Simulation summary

We ran DFT-r2SCAN on the (103) surface of SrNi2P2 (I4/mmm) (ending in Ni over P) and found that its tensile surface stress averaged over directions is 0.7 N/m.
When K2NiF4-type rubidium tetrachlorocadmate(101) (terminated by a half layer of Cl, with Rb beneath) is calculated with r2SCAN+rVV10, the tensile surface stress averaged over directions is -0.1 N/m.
We ran DFT-r2SCAN on GeSc4Se3(100) (I4/mmm, no. 139) (GeSc4Se3-terminated, with GeSc4Se3 beneath) and found that its tensile surface stress averaged over directions is 1.6 N/m.
When Mg3Si3Sr(110) (Cmcm, no. 63) (Sr-terminated, with Mg beneath) is calculated with DFT-r2SCAN, the tensile surface stress averaged over directions is 0.5 N/m.